Calculated properties

Calculations on a regular Si–Si bond near the relaxed Si0.25Ge0.75(001)/SiO2 interface (0.7 Å into the Si0.25Ge0.75 from interface 2, total charge 0, reaction: Si-Si + HF → Si-F + H-Si) with r²SCAN (remark: one path at one site in one model; an end point may not be fully relaxed; not checked against measurements) yield an energy of the reaction-path starting point relative to the neutral site and HF at infinite separation of -0.15 eV, a transition-state energy relative to the isolated neutral site and gas-phase HF of 1.50 eV and a formation energy of the final state from the neutral site and gas-phase HF of -0.26 eV.

Calculations on Co diffusion in fcc Ir (bulk) with PBEsol (remark: the same calculation in r2SCAN missed its lab check) yield a vacancy-mediated migration barrier of substitutional Co on Ir sites, as an Co–vacancy pair of 2.45 eV.

With HSE06 ΔSCF on r2SCAN+rVV10 geometries, we obtain for a C atom (in C11H19O2; bonded to 3 H and C; one of 6 alike) of reacted 2,2,6,6-tetramethyl-3,5-heptanedione (enol) (split into C11H19O2 (on Hf) and H (on O)) on hydroxylated monoclinic HfO2(-111), with 2.3 terminal OH and 2.3 bridging OH per nm² (coverage 0.57 per nm²) (remark: its lab check passed, but had no case like this; other products may be lower) a C 1s BE (vs. E_vac of the adsorbate-free surface, one-point calibration to experiment) of 289.95 eV.

Calculations on an interstitial Si atom beneath the Rh(110) surface (1.6 Si atoms/nm², most stable site 2.15 to 4.3 Å deep) with rev-vdW-DF2 (remark: metastable, as a structure with a displaced host atom lies over 1 eV lower) yield a vibrational wavenumber of Si in the frozen host (lowest of its three modes) of 456 cm-1, a second lowest of the three Si normal-mode frequencies in a rigid host of 482 cm-1 and a Si vib. freq. (fixed host, max. of 3 modes) of 484 cm-1.

Calculations on a lone vanadium adatom at a close-packed V(110) step with transition-state theory on PBEsol (remark: the same calculation in r2SCAN+rVV10 missed its lab check on barriers; functionals disagree on its spin; only a scale, as the barrier is under 3 kT) yield an on-terrace surface-diffusion hopping rate per path at 250 °C of 2.2e+11 s⁻¹ and an on-terrace surface-diffusion hopping rate per path at 400 °C of 3.8e+11 s⁻¹.

Calculations on the reaction SiH3Cl* → SiH2Cl* + H* on Ni/Si-terminated NiSi(111) precovered with 8.6 CO per nm² (1.16 nm² cell) with RPBE//rev-vdW-DF2 (remark: the surface itself rearranges) yield an apparent activation energy relative to the gas-phase reactant of 1.76 eV.

With r²SCAN, we obtain for a Ga atom (bonded to 5 O; 2.27 Å from the defect) at interstitial H (charge -1; as a hydroxyl; nearest metals Ga at 2.3 Å, Ga at 2.4 Å, In at 2.6 Å, In at 2.8 Å and Ga at 3.0 Å) in amorphous indium gallium oxide with an atomic In:Ga ratio of 2:1 (remark: not checked against measurements; a learned potential made the glass; it may ionize in a larger cell; metals trap two of the electrons, and in HSE06 such forms are almost never as stable as charge +1; includes a lasting rearrangement of the glass; without the cell's charged background, about 0.2 eV higher per unit of positive charge; with the core hole its sign may differ) an initial-state ΔBE(Ga 1s) vs. the Ga mean in the defect-free film of -0.49 eV and a change in the atom's initial-state Ga 1s binding energy on introducing the defect of -0.43 eV.

Calculations on the protonolysis reaction WClF5(g) + HCl(g) → WCl2F4(g) + HF(g) with CCSD(T)//ωB97X-D3(BJ) (remark: the same calculation in ωB97M-V missed its lab check on activation energies; its basis overbinds saddles with such heavy atoms, so the barrier is probably too low) yield an enthalpic barrier at 298 K from infinitely separated reactants along the singlet reaction path of 105.1 kJ/mol.

With LAK on r2SCAN geometries, we obtain for selenium-doped germanium (Fd-3m) with a substitutional dopant concentration of 3.4×10²⁰ cm⁻³ (0.781 at.%) (periodic array of neutral dopants, at the undoped r2SCAN lattice, no spin-orbit coupling, conduction band edge taken at L) (remark: not checked against measurements; its carriers are neither clearly free nor bound) a calculated average energy above E_v of the dopant-induced gap band in the majority-spin channel of 0.68 eV, a calculated E_min − E_VBM for the majority-spin impurity band in the gap of 0.18 eV, a calculated E_top − E_VBM of the majority-spin in-gap impurity band of 0.86 eV, an occupied fraction of the impurity-derived majority-spin gap states of 95 %, a percentage selenium character of the dopant-induced in-gap band in the majority spin channel of 12 % and a weight of the majority-spin in-gap impurity band on the neighbors of Se of 40 %.

Calculations on interstitial O (O_i) diffusion in N5Ta4 (I4/m, tetragonal) (in the fastest direction, along [001]) with r2SCAN+rVV10 + harmonic transition-state theory on rescaled r2SCAN geometries and vibrations (remark: not checked against measurements; most of the impurity would be trapped at vacancies, so a measured diffusivity would be lower) yield a log₁₀[D(100 °C)/(m² s⁻¹)] of -34.8, a log₁₀[D(400 °C)/(m² s⁻¹)] of -22.1, a log₁₀[D(800 °C)/(m² s⁻¹)] of -16.2, an activation energy for diffusion from the Arrhenius slope at 400 °C of 2.11 eV and a common logarithm of the diffusion frequency factor D₀ in m²/s at 400 °C of -6.2.

With HSE06 on r2SCAN geometries, we obtain for an O atom (bonded to 4 Zn; 3.42 Å from the defect) at an O vacancy holding one H (charge -1; as H on metal; the missing O was bonded to 1 In and 3 Zn; nearest metals In at 1.5 Å, Zn at 1.8 Å, Zn at 1.9 Å, Zn at 2.2 Å and In at 3.3 Å) in amorphous indium zinc oxide with an atomic In:Zn ratio of 1:3 (remark: such values missed their lab check; a learned potential made the glass; it may ionize in a larger cell; metals trap two of the electrons, and in HSE06 such forms are almost never as stable as charge +1) an oxygen-17 quadrupolar coupling C_Q of 2.43 MHz.

Calculations on 2H-MoS2 (P63/mmc) with a substitutional Fe_Mo density of 7.7×10²⁰ cm⁻³ (4.17% of the Mo sublattice) (bulk layered crystal, periodic array of neutral dopants, at the undoped r2SCAN+rVV10 lattice, site symmetry mm2, no spin-orbit coupling) with LAK on r2SCAN+rVV10 geometries (remark: not checked against measurements; another form is close in energy, and other methods may prefer it; one dopant per cell can't show mixed charge states) yield a number of itinerant carriers in the host bands per dopant of 0.00.

Calculations on the gas-phase reaction Mo(cyclo[CH2CHCHCHCHCHCH])(CO)2 + Si(OH)(CH3)(OSiH3)2 → MoH(cyclo[CH2CHCHCHCHCHCH])(OSi(CH3)(OSiH3)2)(CO)2 (second reactant: a molecular model of a silanol beside a methyl; surface modeled: a low-k organosilicate) with PBE0-D3(BJ)//ωB97X-D3(BJ) (remark: not checked against measurements) yield an enthalpic barrier at 298 K from infinitely separated reactants along the singlet reaction path of -13.1 kJ/mol.

Calculations on PH2* dissociation to PH* + H* at the (111) surface of copper with rev-vdW-DF2 (remark: not checked against measurements) yield a reaction energy relative to isolated adsorbed species, without coadsorbate interactions of -0.08 eV.

With one-shot HSE06 on r2SCAN+rVV10 orbitals and geometries, we obtain for an unsupported (110) thin film of fluorite-structured CeO2 (Fm-3m) with 8 cation layers (with 1 × (3 O replaced by 2 N) on each face per 42 Å² cell) (remark: not checked against measurements; one-shot gaps come out too wide in this compound; the k-mesh can miss a band edge) an EA (bulk band edge, mean of both faces) of 0.93 eV.

With HSE06 on r2SCAN geometries, we obtain for a Ga atom (bonded to 4 O; 3.97 Å from the defect) at interstitial H (charge -1; as a hydroxyl; nearest metals Ga at 2.3 Å, Ga at 2.5 Å, In at 2.5 Å, Ga at 2.9 Å and In at 3.0 Å) in amorphous indium gallium oxide with an atomic In:Ga ratio of 1:2 (remark: such values missed their lab check; a learned potential made the glass; metals trap two of the electrons, and in HSE06 such forms are almost never as stable as charge +1; includes a lasting rearrangement of the glass) a C_Q (e²qQ/h) of ⁷¹Ga of 15.1 MHz.

With r2SCAN+rVV10, we obtain for a wurtzite Al0.67Sc0.33N(0001) capacitor with short-circuited Pt(111) electrodes (8 cation planes thick, ordered alloy with zigzag chains of the rarer cation, fcc Pt strained to fit the film, abrupt single-domain model, polarized from bottom to top, with one added N atom in the layer of cation plane 4 from the bottom, one per 55 Å², neutral cell, planes counted from the interface that the polarization points away from) (remark: not checked against measurements) an out-of-plane polar shift between the cation and anion sublattices at cation layer 7 of 0.49 angstrom and an out-of-plane polar shift between the cation and anion sublattices at cation layer 8 of 0.54 angstrom.

With PBEsol ΔSCF on r2SCAN+rVV10 geometries, we obtain for an N atom (in a molecule with no bond to the surface; bonded to N and 2 C; accepting an H bond from O) of intact adsorbed Me2NNH2 on low-cristobalite SiO2 (101) facet terminated by single silanols at 4.9/nm² (coverage 0.61 per nm²) (remark: its lab check passed, but had no case like this) a N 1s BE (vs. E_vac of the adsorbate-free surface, one-point calibration to experiment) of 406.70 eV.

Calculations on Al-site Ir in AlGa3P4 (P-43m, cubic) (an ordered alloy) with HSE06 (remark: a lower state may be missing; a charge may not be stable) yield a zero-phonon line for electron capture in charge state +1 of 1.27 eV, a relaxation energy for electron capture in charge state +1 of 0.22 eV, an average phonon energy ⟨ħω⟩ for electron trapping at a defect of charge +1 of 28 meV, a S (Huang–Rhys, lower bound) for e⁻ capture at q = +1 of 7.9, a classical CC-diagram barrier to nonradiative electron trapping by a defect of charge +1 of 1.22 eV and an emission peak energy for radiative electron capture in charge state +1 of 1.04 eV.

With RPBE//r2SCAN+rVV10, we obtain for the etch step (*Si)3SiCl + HF(g) → (*Si)2SiClF + *SiH (HF breaking the Si-Si back bond) on H-covered Si(111) with one adatom bound to each topmost Si (1.15 nm² cell) (remark: not checked against measurements) a ΔE_ads prior to reaction (< 0 when bound) of -0.06 eV.

With RPBE on rescaled PBEsol geometries, we obtain for atomic oxygen adsorbed on the (111) surface of Al (aluminum) (Fm-3m, cubic) (unreconstructed, with the B step (close-packed, with a triangular microfacet), on the vicinal (332) surface with terraces 13.1 Å wide, one O per 8.5 Å of step, with O at the step, in an fcc hollow, bonded to 2 Al of the terrace and 1 Al of the step's foot) (remark: not checked against measurements) a relative energy ΔE with respect to the most favorable terrace site of 0.11 eV.

With HSE06 on r2SCAN geometries, we obtain for an O atom (bonded to 4 In; 3.34 Å from the defect) at an O vacancy holding one H (charge -1; as H on metal; the missing O was bonded to 3 In and 1 Zn; nearest metals In at 2.1 Å, In at 2.1 Å, Zn at 2.2 Å, In at 2.6 Å and Zn at 3.7 Å) in amorphous 10:1:1 indium-gallium-zinc oxide (remark: such values missed their lab check; a learned potential made the glass; it may ionize in a larger cell; metals trap two of the electrons, and in HSE06 such forms are almost never as stable as charge +1; the sign means little, as η is near 1) an oxygen-17 quadrupolar coupling C_Q of -2.66 MHz.

With r2SCAN-D4//ωB97X-D3(BJ), we obtain for the Ga(C2H4)(C2H5)2···OH complex in the exit channel of the gas-phase abstraction reaction between Ga(C2H5)3 and atomic oxygen (triplet) (remark: not checked against measurements) a H(298 K) − ΣH(free reactants, 298 K) of -266.8 kJ/mol.

With r²SCAN, we obtain for dissolved Zn in W2C (P-31m) (rich limits set by the pure elements or spontaneous vacancies, ignoring other compounds) (remark: not checked against measurements) an equilibrium interstitial diffusion activation energy Q in the W-rich limit, measured from its lowest-energy site of 4.71 eV and an equilibrium interstitial diffusion activation energy Q in the C-rich limit, measured from its lowest-energy site of 4.75 eV.